Computed values

Compound; System; Method; Remark; Result
bare Cu(111); "reaction [C12H28NSi]* + Hf(NMe2)4 → NMe2* + [C12H28NSi]Hf(NMe2)3* (Hf(NMe2)4 = tetrakis(dimethylamido)hafnium) at a full inhibitor layer of (dimethylamino)dimethyl(octyl)silane (bound by SiMe2(nOct)(NMe2) → SiC12H28N* + ½ H2; 1.3 per nm²), 1.48 nm² cell, gas at 10 Pa"; transition-state theory on optB88-vdW//r2SCAN+rVV10; "not checked against measurements; an unconfirmed saddle; the product can fall back, so it assumes a further step that takes 1 s; with estimated vibrations"; "log10(net TOF / s⁻¹) at 150 °C, without competing reactions -21.5; log10(net TOF / s⁻¹) at 250 °C, without competing reactions -20.9; log10(net TOF / s⁻¹) at 350 °C, without competing reactions -20.5"
amorphous SiO2 with 4.1×10¹⁴ OH/cm²; "reaction O-H* + Ru(tmm)(CO)3 → O-Ru(CO)3(tmm·H)* (Ru(tmm)(CO)3 = tricarbonyl(trimethylenemethane)ruthenium) at a full inhibitor layer of CF3COOH (bound by CF3COOH + OH* → C2O2F3* + H2O; 3.4 per nm²), less one molecule per cell,, in-plane cell area 1.45 nm², pressure of the gas 10 Pa"; transition-state theory on HSE06-D3(BJ)//r2SCAN+rVV10; "not checked against measurements; from a constrained structure, not a true saddle; one patch of a glass that a learned potential made; the product can fall back, so it assumes a further step that takes 1 s; the slab has a lower form; with estimated vibrations"; "log10(net TOF / s⁻¹) at 150 °C, without competing reactions -13.4; log10(net TOF / s⁻¹) at 250 °C, without competing reactions -13.6; log10(net TOF / s⁻¹) at 350 °C, without competing reactions -13.7"
bare W(110); "reaction AlMe2(OiPr) → AlMe(OiPr)* + Me* (AlMe2(OiPr) = isopropoxodimethylaluminium) at a full inhibitor layer of acetic acid (bound by AcOH → C2H3O2* + ½ H2; 7.4 per nm²), less one molecule per cell,, 1.48 nm² cell, gas at 10 Pa"; transition-state theory on optB88-vdW//r2SCAN+rVV10; "not checked against measurements; from a constrained structure, not a true saddle; the inhibitors move aside, over an unknown barrier; with estimated vibrations"; "log10(net TOF / s⁻¹) at 150 °C, without competing reactions -19.3; log10(net TOF / s⁻¹) at 250 °C, without competing reactions -16.1; log10(net TOF / s⁻¹) at 350 °C, without competing reactions -14.0"
hydroxylated monoclinic ZrO2(-111), with 4.5 bridging OH per nm²; reaction aniline → NHPh* + H* (by N-H scission), 1.33 nm² cell, gas at 10 Pa; transition-state theory on ωB97M-V//r2SCAN+rVV10; "r2SCAN+rVV10 missed its lab check on sticking probabilities; includes a rearrangement of the surface; the product can fall back, so it assumes a further step that takes 1 s; with estimated vibrations"; "log10(net TOF / s⁻¹) at 150 °C, without competing reactions -9.6; log10(net TOF / s⁻¹) at 250 °C, without competing reactions -7.9; log10(net TOF / s⁻¹) at 350 °C, without competing reactions -7.4; log10(net TOF / s⁻¹) at 450 °C, without competing reactions -8.3"